Within r2SCAN, a Ga atom (neighbours O at 1.83, 1.93, 2.10 and 2.13 Å; H at 1.63 Å; nearest metal Zn at 2.79 Å; 1.63 Å from the defect) at an O vacancy holding two H (charge 0; as two H on metals; the missing O was bonded to 2 In, 1 Ga and 1 Zn; nearest metals Ga at 1.7 Å, Zn at 2.1 Å, In at 2.5 Å, In at 2.8 Å and Ga at 2.9 Å) in amorphous InGaZnO4 of low density (5.53 g/cm³) (remark: such values missed their lab check; a learned potential made the glass) is found to have a quadrupole coupling C_Q of ⁷¹Ga of 24.4 MHz and a field-gradient asymmetry η of 0.34.